aqueous [ReO2Cl2(OH)(H2O)], distorted octahedral, singlet by B3LYP-D4/C-PCM with no outer waters -> shortest Re–Cl bond length 2.343 Å, longest Re–Cl bond 2.467 Å, shortest bond length from Re to oxo 1.690 Å, longest bond length from Re to oxo 1.699 Å, rhenium–hydroxide bond length 1.883 Å, bond length R(Re–OH₂) 2.332 Å
the gas-phase reaction ZrCl4(OH2) → ZrCl4 + H2O by a collision-limit estimate on ωB97M-V//PBE0-D3(BJ) (remark: not checked against measurements) -> log₁₀ of the upper-bound high-pressure-limit rate coefficient in s⁻¹ at 200 °C 9.3, log₁₀ of the upper-bound high-pressure-limit rate coefficient in s⁻¹ at 300 °C 10.4, log₁₀ of the upper-bound high-pressure-limit rate coefficient in s⁻¹ at 400 °C 11.2
Ge at the Cu(111)/Ru(0001) coincidence interface, ground-state site, 1 solute atom / 0.72 nm², 13:12 surface-cell match, in-plane rotation 16.1°, strain in Ru -2.7% and -2.7% by DFT (r2SCAN) (remark: an idealized interface, with no sites tried inside the Ru) -> r_min(Ge–Cu) measured from the solute 2.42 Å, r_min(Ge–Ru) measured from the solute 2.51 Å, Bader charge on the Ge solute atom 0.03 e, Voronoi atomic volume of segregated Ge 12.4 Å3
pristine tungsten (110) substrate, Cl atom (in Cl3W; bonded to W, and to W of the surface) of reacted WCl5 (split into Cl3W (on W) and 2 × Cl (on W)), θ = 0.88 nm⁻² by PBEsol ΔSCF on r2SCAN+rVV10 geometries (remark: its lab check passed, but had no case like this; other products may be lower) -> Cl 2p3/2 XPS peak position on a Fermi-referenced binding-energy scale calibrated with one measured line 199.14 eV
the gas-phase reaction PH2(OtBu) → PH2(OH) + Me2C=CH2 by PBE0-D3(BJ) (remark: not checked against measurements) -> ΔrH(298 K) 71.9 kJ mol⁻¹, reaction entropy at 298 K and 1 bar 177 J/(mol K)
2H-molybdenum disulphide, defect pair of S-site O and Mo-site Ta (O_S–Ta_Mo), 2H polytype, at the measured lattice, charge -1, Cs symmetry, local vibrational mode: the 3rd highest of 3 by RPBE (remark: may lie within the host's longitudinal optical band) -> harm. freq. 470 cm⁻¹
gas-phase reaction Zr(OMe)3(SH) → Zr(OMe)3 + SH by ωB97M(2)//PBE0-D3(BJ) (remark: not checked against measurements) -> bond dissociation enthalpy, ΔH_298 379.9 kJ mol⁻¹
amorphous InGaZnO4, Ga atom (bonded to 4 O at 1.82 to 1.88 Å) (the lower in coupling of 2 such), defect-free, quenched sample 1 by LAK on r2SCAN geometries (remark: such values missed their lab check; a learned potential made the glass) -> C_Q (e²qQ/h) of ⁷¹Ga 10.0 MHz
an isolated pair of neutral Kr and Bi atoms, lowest electronic state found, head-on collision, by centre-of-mass energy by scalar-relativistic PBE0 (remark: not checked against measurements) -> distance of closest approach at 300 eV 0.984 Å, distance of closest approach at 1000 eV 0.727 Å, distance of closest approach at 3000 eV 0.526 Å
gaseous ethylmethylamine (HNEtMe), C atom (bonded to 3 H and N), isolated molecule by RPBE ΔSCF on r2SCAN+rVV10 geometries -> vacuum-referenced C 1s core-level binding energy calibrated against one experimental peak 291.26 eV, C 1s binding energy shift relative to C bonded to 4 H in gas-phase CH4 0.42 eV
dissociation of SnH2Br⁻ into SnHBr⁻ and H in the gas phase by ωB97M-V//ωB97X-D3(BJ) (remark: not checked against measurements) -> dissociation energy D_0 2.73 eV
α-cristobalite SiO2(101) with 4.9 single Si-OH groups per nm², etch step (*CH2)(*O)2SiF + H(g) → (*O)2SiF• + *CH3 (H• breaking the Si-C back bond, from the C side; CH2 in place of one of the site's O neighbours), simulation cell with a 1.63 nm² cross-section parallel to the surface by r2SCAN+rVV10 (remark: this method missed its lab check on barriers; semilocal DFT tends to lower or remove radicals' barriers; the product probably lies well above its usual form) -> reverse barrier 1.12 eV
interstitial O at the Al3Sc(111)/Ru(0001) coincidence interface, one impurity atom per 0.87 nm², near-coincidence match of 3:13 surface cells, in-plane rotation 16.1°, misfit accommodated by straining the ruthenium 2.7% and 2.7% by DFT (r2SCAN) (remark: this method missed its lab check; an idealized interface, with no sites tried inside the Ru; the conductor would break within itself first) -> change in Griffith work of interfacial separation per solute atom (Rice-Wang, negative if embrittling), solute on the Al3Sc fracture surface -1.13 eV, segregation-induced change in W_sep per unit area (solute staying on the Al3Sc fracture surface) -0.21 J/m2
isolated neutral K–Nb atom pair, lowest state identified, negative values mean the niobium end is negative by scalar-relativistic r2SCAN -> electric dipole moment at an internuclear distance of 0.6 Å 1.02 D, electric dipole moment at an internuclear distance of 0.7 Å 3.40 D, electric dipole moment at an internuclear distance of 0.8 Å 2.26 D, electric dipole moment at an internuclear distance of 0.9 Å 1.51 D, electric dipole moment at an internuclear distance of 1 Å 0.82 D, electric dipole moment at an internuclear distance of 1.1 Å 0.38 D
isolated neutral Mn–Ga atom pair, lowest state found, head-on (180° c.m. scattering), c.m. energies by scalar-relativistic MP2 (remark: not checked against measurements) -> distance of closest approach at 1 eV 2.123 Å, distance of closest approach at 3 eV 1.857 Å, distance of closest approach at 10 eV 1.536 Å, distance of closest approach at 100 eV 0.982 Å, distance of closest approach at 300 eV 0.754 Å, distance of closest approach at 1000 eV 0.532 Å
anatase-type TiO2 with Ti-site co-doping by 2 Sc and 1 W per 16 formula units, most stable configuration found, cell and ions fully relaxed, P-4m2 symmetry by DD-PBE0 on r2SCAN+rVV10 geometries (remark: not checked against measurements; functionals give different space groups) -> computed energy band gap 3.6 eV
isolated neutral Mg–Rb atom pair, lowest-energy spin-unrestricted solution found by scalar-relativistic r2SCAN -> net number of unpaired electrons at 1.1 Å 1, net number of unpaired electrons at 1.2 Å 1, net number of unpaired electrons at 1.3 Å 1, net number of unpaired electrons at 1.4 Å 1, net number of unpaired electrons at 1.5 Å 1, net number of unpaired electrons at 1.6 Å 1
Ta substituting for Al at the Σ3 (112)[1-10] symmetric tilt grain boundary in CsCl-type RuAl, 1.15 solute atoms per nm² by PBEsol + Landauer transport (remark: the same calculation in r2SCAN missed its lab check on pure metals' clean boundaries; may not be converged) -> solute-induced increase in specific grain boundary resistance 0.040 fΩ m², RA 0.662 fΩ m², average electron reflection coefficient 47.5 %, areal Landauer conductance 0.7172 ×10¹⁵ S/m²
AlN(10-10) with all Al on-top sites singly occupied by NH2 and all N on-top sites by H, band of the N-H stretch of weakly hydrogen-bonded NH bonded to three Al (one mode per cell) at the reacting site before the step N-H* + MoO2Cl2 → N-MoO2Cl* + HCl, cell covering 0.9 square nanometres by DFT-PBEsol -> harm. freq. 3141 cm⁻¹
the aqueous cleavage of the Si-O bond of SiF2-O in the ring SiF2O(SiH2O) (a cluster model of strained SiO2) by HF2⁻, 3 further explicit waters, etchant at 1 mol/L, associative path by r2SCAN-D4/SMD//B3LYP-D4 (remark: this method missed its lab check) -> Gibbs energy change ΔG for forming the prereaction complex from the separated reactants at 25 °C 22.2 kJ mol⁻¹, free energy of intermediate 1 (adduct) at 25 °C with respect to the separated reactants -46.7 kJ mol⁻¹, Gibbs free energy of TS2 (2 H transfers) relative to the separated reactants at 25 °C -46.2 kJ mol⁻¹, G(INT2, adduct) − G(separated reactants) at 25 °C -63.3 kJ mol⁻¹, Gibbs energy of the third transition state relative to the separated reactants (Si-F forms, Si-O breaks and 4 H transfers, 25 °C) -27.0 kJ/mol, relative free energy of the product complex (PC) at 25 °C, with the sum of the isolated reactants set to zero -148.8 kJ mol⁻¹
V_O + H near the interface of a-Al2O3 on a-InGa3Zn2O8, 0.8 Å into the a-InGa3Zn2O8 from interface 2 by hybrid DFT (HSE06) (remark: one site in one model; a lower structure may be missing; the passivant doesn't stay bonded at the defect; includes a wider rearrangement of the stack; not checked against measurements) -> binding energy of H relative to interstitial H at 5.5 Å into the amorphous InGa3Zn2O8, positive for bound, EF at the a-InGa3Zn2O8 VBM -0.08 eV, binding energy versus interstitial H 5.5 Å into amorphous InGa3Zn2O8, positive if bound, EF at the center of the a-InGa3Zn2O8 band gap -0.08 eV, binding energy of H relative to interstitial H at 5.5 Å into the amorphous InGa3Zn2O8, positive for bound, EF at the a-InGa3Zn2O8 CBM -0.08 eV
bare NiSi(010), in the setting Pnma, whose b is the shortest axis, surface Si atom (bonded to 3 Ni, and to O and Ru of the adsorbate; 0.2 Å above the adsorbate-free surface's top heavy atom) beside reacted RuO4 (split into O3Ru (on Ni and Si) and O (on Si)), coverage 0.89 per nm² by PBEsol ΔSCF on r2SCAN+rVV10 geometries (remark: its lab check passed, but had no case like this; the thin slab distorts; the surface is metastable, as it has a lower form; other products may be lower) -> Si 2p3/2 XPS peak position on a Fermi-referenced binding-energy scale calibrated with one measured line 100.24 eV, ΔBE(Si 2p3/2) vs. the substrate peak 0.47 eV
zinc-blende indium phosphide, P-site Sn (Sn_P), charge state -1, free-carrier scattering neglected, defect concentration 1 × 10²⁰ cm⁻³, T = 300 K, RTA by PBEsol (partly with r2SCAN force constants) + T-matrix and Boltzmann transport (remark: the same calculation in r2SCAN missed its lab check on dopants that give free carriers; the defect's scattering is probably a little low) -> cut-off frequency below which phonon modes account for 50% of the lattice heat conduction 1.1 THz, phonon MFP Λ at κ_cum/κL = 50% 270 nm
Pt2Si (I4/mmm), 0.2 at.% excess Pt by RPBE + dilute-defect thermodynamics (remark: the same calculation in r2SCAN missed its lab check on diffusion in compounds) -> Q_eff for basal-plane diffusion via Pt vacancies at 300 °C, E_f + Em 2.67 eV, effective activation energy for divacancy-mediated diffusion in the basal plane at 300 °C (formation + migration) 2.49 eV, Ea,eff(Pt_i, basal, 300 °C), formation + migration 2.85 eV, Ea,eff(Si_i, basal, 300 °C), formation + migration 4.87 eV